DFT results

| Crystal | Space group | Case | Functional | Remark | E_f [eV/atom] |
|---|---|---|---|---|---|
| monoclinic Hf1 S2 Se2 V1 | Cm, monoclinic | two-dimensional crystal, thickness 1 layer | r2SCAN+D3(BJ) | - | -1.21 |
| triclinic ordered SrPb₂O₂Br₁.₅Cl₀.₅ | P1, triclinic | - | r2SCAN+rVV10 | - | -1.90 |
| tetragonal ordered Rh₃Mg₂In₀.₅Ga₀.₅ | I4/mmm, tetragonal | - | MS1 | doubtful: it includes the strain energy of another functional's geometry | -0.55 |
| tetragonal In5 Sr1 Y4 | P4/mmm, tetragonal | - | mBEEF | doubtful: it includes the strain energy of another functional's geometry | -0.61 |
| orthorhombic ordered BaHf₀.₅Zr₀.₅F₆ | C222, orthorhombic | - | revTPSS | doubtful: it includes the strain energy of another functional's geometry | -3.85 |
| monoclinic Gd1 O12 Sc4 Y3 | Pm, monoclinic | - | SCAN+rVV10 | doubtful: it includes the strain energy of another functional's geometry | -3.97 |
| NiPd3Ge4 | Cc | - | r2SCAN | - | -0.36 |
| orthorhombic Cr1 In1 S3 | Cmc2₁, orthorhombic | two-dimensional crystal, thickness 1 layer | MS1 | doubtful: it includes the strain energy of another functional's geometry | -0.70 |
| Mo8AlCdGe2C4 | Imm2 | - | PET-MAD-S 1.6 (machine-learned potential) | - | -0.07 |
| BeHgS2 | R3m | - | PBEsol | - | -0.52 |
| cubic Cu4 Nb1 Ru1 | F-43m, cubic | - | PET-OMAD-S (machine-learned potential) | - | 0.02 |
| La5RuSn2 | Pbam | - | r2SCAN+D3(BJ)+SOC | doubtful: it includes the strain energy of another functional's geometry | -0.72 |
| cubic H6 Ru1 Sr2 | Fm-3m, cubic | - | SevenNet-0 (machine-learned potential) | - | -0.62 |
| monoclinic Br1 H1 K2 O1 | P2₁/m, monoclinic | - | r2SCAN | - | -1.69 |
| Hg2Zn6S6TeSe | Pm | - | r2SCAN | doubtful: it includes the strain energy of another functional's geometry | -0.70 |
| monoclinic Cr1 Mn1 Se4 | P2/m, monoclinic | - | r2SCAN+rVV10 | - | -0.70 |
| Sc3Zn2Ga | P-3m1 | - | PBEsol | - | -0.49 |
| Zn6TeS5 | P31m | - | HSE06 | - | -0.86 |
| hexagonal Ge2 Ta1 | P6₂22, hexagonal | - | PET-MAD-S 1.6 (machine-learned potential) | - | -0.19 |
| monoclinic In3 La1 Se6 Y2 | C2/m, monoclinic | - | PBEsol | - | -1.29 |
| orthorhombic Mo1 Nb1 Ta2 W6 | Amm2, orthorhombic | - | r2SCAN | - | -0.07 |
| tetragonal Al3 Ni4 Zn1 | P4/mmm, tetragonal | - | r2SCAN | - | -0.57 |
| tetragonal Fe4 Ni1 Pt5 | P4/mmm, tetragonal | - | PET-OMat-S (machine-learned potential) | - | -0.21 |
| triclinic ordered Mg₀.₈Zn₀.₂S₀.₂Te₀.₆Se₀.₂ | P1, triclinic | - | PBEsol | - | -0.89 |
| tetragonal Hf2 Ru1 Ta1 | P4/mmm, tetragonal | - | PBEsol | - | -0.30 |
| orthorhombic Cl2 Si1 Sr3 | Immm, orthorhombic | - | r2SCAN | - | -1.64 |
| monoclinic Au1 Br2 Cl2 Na5 | C2/m, monoclinic | - | PET-MAD-S 1.6 (machine-learned potential) | - | -1.61 |
| orthorhombic Co3 Fe2 Mn3 | Pmm2, orthorhombic | - | PBEsol | doubtful | -0.03 |
| tetragonal ordered Ni₃In₀.₅Al₀.₂₅Ga₀.₂₅ | I4/mmm, tetragonal | - | r2SCAN | doubtful: it includes the strain energy of another functional's geometry | -0.20 |
| Y4Fe4InGa | C2/m | - | PET-OMat-S (machine-learned potential) | - | -0.21 |
| monoclinic C3 N6 Y2 | C2/m, monoclinic | - | OFR2 | doubtful: it includes the strain energy of another functional's geometry | -0.90 |
| tetragonal Cu2 Hf1 Sc3 | P4/mmm, tetragonal | - | vdW-DF3-opt1 | doubtful: it includes the strain energy of another functional's geometry | -0.18 |